Simulation summary

r²SCAN gives Pb$_{2}$Si$_{5}$C (space group Cmm2) a density of states within about 0.2 eV of the Fermi energy of 0.275 states/eV per atom.
r²SCAN gives ordered CuIn$_{0.5}$Ga$_{0.5}$SeO (space group Fmm2) a density of states within about 0.2 eV of the Fermi energy of 0.214 states/eV per atom.
WC predicts that ZrTaV2Ge2 (space group P4mm) has a density of states within about 0.2 eV of the Fermi energy of 0.430 states/eV per atom.
HSE12 predicts that ScCu$_{2}$Ga (space group P4/mmm) has a density of states within about 0.2 eV of the Fermi energy of 0.289 states/eV per atom, an average Fermi velocity of 7.033 10⁵ m/s, a VRH shear modulus G of 23.68 GPa, a modulus of elasticity (Hill average) of 65.47 GPa, an elastic tensor component C$_{11}$ of 121.1 GPa and an elastic tensor component C$_{12}$ of 64.24 GPa.
r2SCAN+SOC predicts that TiAuAl$_{2}$ (space group P4/mmm) has a density of states within about 0.2 eV of the Fermi energy of 0.426 states/eV per atom and an average Fermi velocity of 5.291 10⁵ m/s.
r2SCAN+SOC gives Ba$_{2}$N$_{2}$Br (space group C2/c) a density of states within about 0.2 eV of the Fermi energy of 0.453 states/eV per atom.
r2SCAN+SOC gives WAl$_{4}$ (space group I4/m) a density of states within about 0.2 eV of the Fermi energy of 0.462 states/eV per atom.
PBEsol predicts that MgSc$_{3}$Ag$_{2}$ (space group P4/mmm) has a density of states within about 0.2 eV of the Fermi energy of 1.020 states/eV per atom.
LDA (VWN) predicts that HfMoS$_{3}$Te (space group P3m1) (at 1 GPa) has a density of states within about 0.2 eV of the Fermi energy of 0.623 states/eV per atom.
r²SCAN predicts that IrPt$_{2}$Cu (space group Pmmm) has a density of states within about 0.2 eV of the Fermi energy of 1.016 states/eV per atom, an average Fermi velocity of 3.041 10⁵ m/s, a VRH shear modulus G of 92.05 GPa, a modulus of elasticity (Hill average) of 247.6 GPa, a Hill-averaged Poisson ratio of 0.345 and a longitudinal sound speed in the polycrystalline material of 4.536 km s⁻¹.
MS0 predicts that Pd2Ge (space group P4/nmm) has a density of states within about 0.2 eV of the Fermi energy of 0.163 states/eV per atom and a relative energy vs. the P$\bar{6}$2m polymorph of 60.17 meV atom⁻¹.
r2SCAN+SOC gives Ag$_{3}$Sb (space group Pmmn) (+2.25% biaxial strain in the (010) plane) a density of states within about 0.2 eV of the Fermi energy of 0.187 states/eV per atom, an elastic strain energy of 6.198 meV atom⁻¹ and an avg. in-plane stress (+ = tension) of 2.270 GPa.
MS2 gives HfIn (space group P2$_{1}$/m) (on the lattice of NbIn) a density of states within about 0.2 eV of the Fermi energy of 0.810 states/eV per atom and an average Fermi velocity of 3.357 10⁵ m/s.
r2SCAN+SOC gives Sn$_{2}$PbSi (space group I$\bar{4}$2d) (+1% uniaxial strain along [110]) a density of states within about 0.2 eV of the Fermi energy of 0.058 states/eV per atom.
SCAN predicts that AlTe (aluminum monotelluride) (space group Fm$\bar{3}$m) (-1.5% uniaxial strain along [001]) has a density of states within about 0.2 eV of the Fermi energy of 0.418 states/eV per atom, an average Fermi velocity of 10.32 10⁵ m/s, an elastic strain energy of 1.635 meV atom⁻¹ and a σ$_{uniaxial}$ (tensile > 0) of -1.582 GPa.
LDA predicts that TiPtS$_{3}$Se (space group P3m1) (-1.6% biaxial strain in the (0001) plane) has a density of states within about 0.2 eV of the Fermi energy of 0.283 states/eV per atom, an elastic strain energy of 5.418 meV atom⁻¹ and an avg. in-plane stress (+ = tension) of -2.933 GPa.
PBEsol gives MoNi$_{4}$ (space group I4/m) (+3% biaxial strain in the (001) plane, other dimensions held) a density of states within about 0.2 eV of the Fermi energy of 1.084 states/eV per atom, an elastic strain energy of 31.37 meV atom⁻¹ and an avg. in-plane stress (+ = tension) of 13.85 GPa.
HSE06 predicts that MnCuSe$_{2}$ (space group P$\bar{4}$m2) has a density of states within about 0.2 eV of the Fermi energy of 0.304 states/eV per atom, a spin polarization near E$_{F}$ of 100 % and a largest atomic spin magnetic moment of 4.254 Bohr magnetons.
SOGGA11 gives ScAuTe$_{3}$ (space group Cmc2$_{1}$) a density of states within about 0.2 eV of the Fermi energy of 0.470 states/eV per atom.
HSE06 gives MgRuIrGa (space group F$\bar{4}$3m) (on the lattice of MgRuIrSn) a density of states within about 0.2 eV of the Fermi energy of 0.594 states/eV per atom and an average Fermi velocity of 6.951 10⁵ m/s.
LDA gives ZnZrTa (space group Cmme) (on the lattice of MgZrTa) a density of states within about 0.2 eV of the Fermi energy of 1.093 states/eV per atom.
LDA predicts that MoFe3Si2 (space group P4/mmm) (+1.6% uniaxial strain along [001]) has a density of states within about 0.2 eV of the Fermi energy of 0.603 states/eV per atom, an elastic strain energy of 2.775 meV atom⁻¹ and a σ$_{uniaxial}$ (tensile > 0) of 4.782 GPa.
PBEsol gives Cu2In (space group C2/c) (+1.2% biaxial strain in the (010) plane) a density of states within about 0.2 eV of the Fermi energy of 0.281 states/eV per atom, an elastic strain energy of 2.142 meV atom⁻¹ and an avg. in-plane stress (+ = tension) of 1.733 GPa.
r²SCAN gives NbSiAs (space group P4/nmm) a density of states within about 0.2 eV of the Fermi energy of 0.184 states/eV per atom.